- α-CdP2: r2SCAN+rVV10 ρ 4.18 g/cm3, energy relative to competing phases -29 meV/atom, crystal binding energy relative to isolated atoms 2.98 eV atom⁻¹; vs measured: density = 4.19 g/cm³ (α, single crystal, directly measured density)
- Mg2ScSbO6 (R3, #146): G0W0 with spin-orbit coupling calculated E_gap 6.52 eV
- ordered Sr0.5Ca0.5P (P-62m, #189), (11-21) face: r2SCAN+rVV10 (remark: may be polar) surface energy γ 1.02 J m-2
- ordered V3W1.5Mo0.5 (P21/m, #11), non-spin-polarized: r2SCAN heat of formation -0.07 eV atom⁻¹
- Cs2NaAl3F12 (R-3m, #166): r2SCAN shear modulus 27 GPa, tensile modulus 70 GPa
- K2Mn3O7 (P-1, #2): HSE06 calculated direct band gap 3.43 eV
- InV2O6 (Cm, #8): HSE06 heat of formation -2.26 eV atom⁻¹
- CuPt-ordered Ga2AsP (R3m): r2SCAN shear modulus 52 GPa, tensile modulus 129 GPa
- LiBe4Al (F-43m): r2SCAN shear modulus 107 GPa, tensile modulus 235 GPa
- hexagonal GeSb4Te7 (P-3m1): r2SCAN+rVV10 compression modulus 34 GPa
- Na2CoSe2 (Ibam, #72): r2SCAN heat of formation -0.91 eV atom⁻¹
- Sc2FeRh5B2 (P4/mbm, #127): r2SCAN net magnetic moment μ 0.48 μB per atom; vs measured: saturation moment per atom = 0.33 μB (ordered Ti3Co5B2 type, maximum measured value)
- MnCoP2 (Pmn21): r2SCAN heat of formation -0.51 eV atom⁻¹
- ordered Sn0.5Ge0.5O2 (Cmmm, #65): r2SCAN compression modulus 230 GPa
- Nb4GaC2 (P63/mmc, #194), (20-21) face: r2SCAN electron work function 3.98 eV
- Li2MnTeO6 (R3, #146): r2SCAN+U calculated direct band gap 1.79 eV
- FeVTe3 (P21/m, #11): r2SCAN+rVV10 largest site-resolved magnetic moment 3.04 Bohr magnetons, saturation magnetisation μ_0M_s 0.00 T, magnitude of the spin polarisation P at the Fermi energy 0.00 %
- Ba2Sc2O5 (Pbam, #55): diffusion Monte Carlo on cohesion (with LDA's fixed nodes) cohesive energy E_coh from diffusion quantum Monte Carlo 6.22 eV atom⁻¹
- ordered Mg0.5Cd0.5Se (P-4m2, #115): r2SCAN+rVV10 shear modulus 16 GPa, tensile modulus 43 GPa
- AgAu (R-3m), (10-11) surface: r2SCAN electron work function 4.66 eV
- Na3LaO3 (Pm-3m, #221): G0W0 with spin-orbit coupling calculated E_gap 2.63 eV
- Sm2RhGe2 (C2/m, #12), (2 0 -1) face: r2SCAN surface energy γ 0.89 J m-2
- Ti3GeO8 (C222, #21): r2SCANh net magnetic moment μ 0.00 μB per atom
- Ba2Ni3N2 (Aea2, #41): PBEsol+DMFT at 600 K with a fixed double counting DMFT magnetic-ion character of the band-edge states (lesser of the two edge values, 0 if there is no gap or a broad band defines it) 0.00 %